Computed values

rev-vdW-DF2 run on reaction HCOOH* → HCO* + OH* on Rh(211) precovered with 1.7 hfac per nm², 1.78 nm² cell, hfac: hexafluoroacetylacetonate (remark: the layer has a lower arrangement that the search missed; the search may have missed a lower arrangement of the layer) finished: C-O distance in the transition state (breaking bond) = 1.97 Å, magnitude of the transition state's imaginary frequency (rigid slab) = 291 cm-1, net Bader charge on the adsorbate in the transition state = -0.47 e, zero-point correction to the forward barrier = -0.10 eV